crystal & symmetry & system & theory & result \\
\hline
trigonal In3Fe2Hf3 & P31m & Zn substitutional on In, substitution level 1/9 & PBEsol & electronic DOS in a window of about ±0.4 eV centered on the Fermi energy 0.788 states/eV per atom \\
Ag3Zn3Al2 & C2/m & neutral Al-on-Ag antisite (14-fold site), 32-atom cell & MGGAC & electronic DOS in a window of about ±0.4 eV centered on the Fermi energy 0.229 states/eV per atom \\
4H-Ag & P6_3/mmc & - & PBEsol & electronic DOS in a window of about ±0.4 eV centered on the Fermi energy 0.259 states/eV per atom \\
cubic NbTa & Fd-3m & Ti substitutional on Nb, substitution level 1/16 & PBEsol & electronic DOS in a window of about ±0.4 eV centered on the Fermi energy 1.390 states/eV per atom \\
monoclinic TiSb3P & Pm & - & HSE06 & electronic DOS in a window of about ±0.4 eV centered on the Fermi energy 0.461 states/eV per atom; highest Γ-point phonon frequency of the simulation cell 348.7 cm⁻¹ \\
monoclinic As3Te4 & C2/m & - & HSE06+D3(BJ) & electronic DOS in a window of about ±0.4 eV centered on the Fermi energy 0.220 states/eV per atom \\
tetragonal GaRh3Y2Ge4 & P-4m2 & neutral Rh vacancy (4-fold site), cell size N_atoms = 30 & PBEsol & electronic DOS in a window of about ±0.4 eV centered on the Fermi energy 0.457 states/eV per atom \\
tetragonal AlAg4Au5 & P4/mmm & Pb substitutional on Al, substitution level 1/4 & r2SCAN & electronic DOS in a window of about ±0.4 eV centered on the Fermi energy 0.258 states/eV per atom \\
tetragonal SnAlGa6 & P4/mmm & neutral antisite Ga on the Sn sublattice, cell size N_atoms = 32 & PBEsol+D3(BJ) & electronic DOS in a window of about ±0.4 eV centered on the Fermi energy 0.481 states/eV per atom \\
HfZrN2 & P321 & - & PBEsol & electronic DOS in a window of about ±0.4 eV centered on the Fermi energy 0.549 states/eV per atom; mixing energy relative to ZrN and HfN in the P-62m structure 1.918 meV per atom \\
cubic InV4Nb & F-43m & neutral Nb vacancy, cell size N_atoms = 24 & HSE06 & electronic DOS in a window of about ±0.4 eV centered on the Fermi energy 0.752 states/eV per atom \\
La2Au3AgAl4 & P-4m2 & neutral La vacancy, 30-atom cell & PBEsol & electronic DOS in a window of about ±0.4 eV centered on the Fermi energy 0.539 states/eV per atom \\
tetragonal Au4Sr2Ge3As & P-4m2 & neutral Ge vacancy (4-fold site), cell size N_atoms = 30 & r²SCAN+SOC & electronic DOS in a window of about ±0.4 eV centered on the Fermi energy 0.373 states/eV per atom \\
trigonal MoNb5C3N3 & P3m1 & neutral N vacancy (site 3 of 3), cell size N_atoms = 48 & PBEsol & electronic DOS in a window of about ±0.4 eV centered on the Fermi energy 0.382 states/eV per atom \\
orthorhombic CuLaO3 & Imma & neutral O vacancy (5-fold site), cell size N_atoms = 40 & HSE06 & electronic DOS in a window of about ±0.4 eV centered on the Fermi energy 0.139 states/eV per atom \\
La2Au4GaSi3 & P-4m2 & neutral La-on-Au antisite (site 1 of 3), 30-atom cell & HSE06 & electronic DOS in a window of about ±0.4 eV centered on the Fermi energy 0.293 states/eV per atom \\